Simulation summary

According to DFT-r2SCAN, a Zn atom (bonded to 5 O; 2.52 Å from the defect) at interstitial H (charge +1; as a hydroxyl; nearest metals Ga at 2.4 Å, Zn at 2.4 Å, Zn at 2.5 Å, Zn at 2.8 Å and Ga at 2.9 Å) in amorphous InGaZnO4 (remark: not checked against measurements; a learned potential made the glass; without the cell's charged background, about 0.2 eV higher per unit of positive charge; with the core hole its sign may differ) has an initial-state Zn 1s binding-energy shift (relative to its element's mean in the defect-free film) of -0.28 eV and an initial-state Zn 1s binding-energy shift (relative to the same atom without the defect) of -0.12 eV.